We ran r²SCAN ΔSCF on r²SCAN+rVV10 geometries on an O atom (in C9H17HfN2O3; bonded to O and C; accepting an H bond from O) of the adsorbed product of the step O-Hf(C5H5)(NMe2)2* + O3 → O-Hf(NMe2)2(C5H5O3)* (earlier: HfCp(NMe2)3 binds at O-H and loses NMe2 as HNMe2) on (101) surface of α-cristobalite SiO₂ with a single-silanol density of 4.9 nm⁻² (0.61 nm⁻² coverage) (remark: its lab check passed, but had no case like this; the product may have lower forms; less sure, as electrons probably drifted into a level that the hole pulls down) and found that its O 1s XPS binding energy referred to the vacuum level of the surface before adsorption and calibrated to a single measured peak is 539.15 eV, its ΔBE(O 1s) vs. the substrate peak is 1.18 eV and its O 1s XPS shift due to final-state effects, measured from the substrate's own peak is -0.68 eV.
When a surface O atom (bonded to Hf, and to Si of the adsorbate; accepting an H bond from O; 0.1 Å above the adsorbate-free surface's top heavy atom) beside reacted Si(nPr)Cl3 (split into C3H7Cl2Si (on O) and Cl (on Hf)) on amorphous HfO₂ with a surface OH density of 6.7 nm⁻² (0.84 nm⁻² coverage) is calculated with PBEsol ΔSCF on r²SCAN+rVV10 geometries (remark: its lab check passed, but had no case like this; one small patch, and a learned potential made the glass; other products may be lower), the O 1s XPS binding energy referred to the vacuum level of the surface before adsorption and calibrated to a single measured peak is 535.84 eV and the ΔBE(O 1s) vs. the substrate peak is 1.32 eV.
When a surface O atom (bonded to Al, and to Ti of the adsorbate; 0.4 Å above the adsorbate-free surface's top heavy atom) beside intact adsorbed TiCl4 on Al₂O₃ (amorphous, 7.2 surface F per nm²) (0.90 nm⁻² coverage) is calculated with r²SCAN ΔSCF on r²SCAN+rVV10 geometries (remark: its lab check passed, but had no case like this; one small patch, and a learned potential made the glass; the surface is metastable, as it has a lower form; partly dissociated, with a bond stretched by over 18%; a bond of the surface opens), the O 1s XPS binding energy referred to the vacuum level of the surface before adsorption and calibrated to a single measured peak is 537.27 eV, the ΔBE(O 1s) vs. the substrate peak is -0.45 eV, the O 1s initial-state shift vs. the substrate line is 0.11 eV and the O 1s XPS shift due to final-state effects, measured from the substrate's own peak is -0.56 eV.